First-principles data

compound & case & functional & remark & result \\
\hline
amorphous SiOₓ with x = 1.75 (modelled as Si40O70) & one H2 molecule, at one cell's bottleneck, in a ring of 7 Si and 5 O atoms, centred 1.91 Å from the nearest atom of the undisturbed glass, closest contact H to O 2.19 Å, at the transition state & r2SCAN+rVV10 & the glass is a bond-switching model & maximum guest harmonic frequency in the frozen-host approximation 4460 1/cm; rigid-host harmonic frequency ω of guest mode 2 (in descending order of frequency) 800 1/cm; 3rd highest harmonic frequency of the guest (host atoms fixed) 450 1/cm; 4th highest harmonic eigenfrequency of the guest with the glass immobilised 390 1/cm; 5th highest harmonic eigenfrequency of the guest with the glass immobilised 360 1/cm \\
substitutional aluminum on the hafnium site in a monoclinic HfO$_2$(010) capacitor with two W(110) electrodes and 5.6 extra oxygen atoms per square nanometer & in the m-HfO$_2$ dielectric, 10.6 Å from the terminating plane of the electrode at interface 2, first shell of 7 O, density per area 9.4×10¹³ cm⁻² & LAK & one site in one model & stable charge state for E$_F$ at the electrode Fermi level -1 e; defect-induced gain in Bader electrons of the electrode -0.40; Bader partial charge of Al 2.60 e \\